Simulation summary

compound & case & functional & remark & Ga 1s BE shift (initial state only) vs. mean Ga BE of the defect-free film [eV] & initial-state ΔBE(Ga 1s) vs. the same atom without the defect [eV] \\
\hline
a-Ga-Zn-O (cation ratio Ga:Zn = 2:1) & Ga atom (bonded to 4 O; 3.17 Å from the defect) at interstitial H (charge -1; as H on metal; nearest metals Ga at 1.6 Å, Ga at 2.5 Å, Ga at 2.9 Å, Ga at 3.0 Å and Ga at 3.2 Å) & r2SCAN & not checked against measurements; a learned potential made the glass; usually not the lowest form at this charge; without the cell's charged background, about 0.2 eV higher per unit of positive charge; with the core hole its sign may differ & 0.16 & -0.16 \\
amorphous mixed oxide of indium, gallium and zinc in the atomic proportions 1:4:1 & Ga atom (bonded to 4 O; to 5 O without the defect; 3.75 Å from the defect) at an O vacancy (charge 0; the missing O was bonded to 2 Ga and 1 Zn; nearest metals Ga at 1.5 Å, Ga at 1.6 Å, Zn at 2.7 Å, Ga at 3.0 Å and Ga at 3.5 Å) & r2SCAN & not checked against measurements; a learned potential made the glass; with the core hole its sign may differ & 0.11 & -0.14 \\
a-In-Ga-O (cation ratio In:Ga = 1:1) & Ga atom (with a share of the trapped electrons; neighbours O at 1.87, 1.97 and 2.04 Å; nearest metal Ga at 2.54 Å; 3.99 Å from the defect) at an O vacancy holding one H (charge -1; as H on metal; the missing O was bonded to 2 In and 2 Ga; nearest metals Ga at 1.9 Å, In at 2.1 Å, In at 2.2 Å, Ga at 2.3 Å and Ga at 3.6 Å) & r2SCAN & not checked against measurements; a learned potential made the glass; metals trap two of the electrons, and in HSE06 such forms are almost never as stable as charge +1; without the cell's charged background, about 0.2 eV higher per unit of positive charge; with the core hole its sign may differ & -0.01 & -0.37 \\
a-In-Ga-O (cation ratio In:Ga = 1:5) & Ga atom (bonded to 4 O; 3.33 Å from the defect) at an O vacancy (charge 0; the missing O was bonded to 1 In and 2 Ga; nearest metals Ga at 1.4 Å, In at 2.0 Å, Ga at 2.7 Å, Ga at 2.9 Å and Ga at 3.3 Å) & r2SCAN & not checked against measurements; a learned potential made the glass; with the core hole its sign may differ & 0.36 & 0.22 \\
amorphous mixed oxide of indium, gallium and zinc in the atomic proportions 5:1:6 & Ga atom (bonded to 4 O; 2.89 Å from the defect) at interstitial H (charge +1; as a hydroxyl; nearest metals In at 2.6 Å, Zn at 2.7 Å, In at 2.8 Å, In at 2.8 Å and Ga at 2.9 Å) & r2SCAN & not checked against measurements; a learned potential made the glass; without the cell's charged background, about 0.2 eV higher per unit of positive charge; with the core hole its sign may differ & -0.15 & -0.01 \\
amorphous Ga-Zn oxide (Ga:Zn = 1:1) & Ga atom (bonded to 4 O and 1 H; to 4 O without the defect; 1.77 Å from the defect) at interstitial H (charge -1; as H on metal; nearest metals Zn at 1.6 Å, Ga at 1.8 Å, Zn at 2.4 Å, Ga at 3.0 Å and Zn at 3.1 Å) & r2SCAN & not checked against measurements; a learned potential made the glass; usually not the lowest form at this charge; without the cell's charged background, about 0.2 eV higher per unit of positive charge; with the core hole its sign may differ & -0.16 & -0.30 \\
amorphous mixed oxide of indium, gallium and zinc in the atomic proportions 1:3:2 & Ga atom (neighbours O at 1.82, 1.84 and 1.86 Å; H at 1.60 Å; nearest metal Zn at 2.99 Å; 1.6 Å from the defect) at an O vacancy with one H 2.2 Å away (charge -1; as H on metal; the missing O was bonded to 3 Ga; the metals nearest to the vacant site are Ga at 1.6 Å, Ga at 1.6 Å, Ga at 2.5 Å, Ga at 3.2 Å and Ga at 3.3 Å) & r2SCAN & not checked against measurements; a learned potential made the glass; metals trap two of the electrons, and in HSE06 such forms are almost never as stable as charge +1; without the cell's charged background, about 0.2 eV higher per unit of positive charge; with the core hole its sign may differ & -0.13 & -0.40 \\
a-In-Ga-O (cation ratio In:Ga = 1:2) & Ga atom (bonded to 5 O; 2.81 Å from the defect) at an O vacancy holding two H (charge 0; as two H on metals; the missing O was bonded to 1 In and 2 Ga; nearest metals Ga at 2.0 Å, Ga at 2.2 Å, In at 2.3 Å, Ga at 2.8 Å and Ga at 3.5 Å) & r2SCAN & not checked against measurements; a learned potential made the glass; with the core hole its sign may differ & -0.22 & 0.09 \\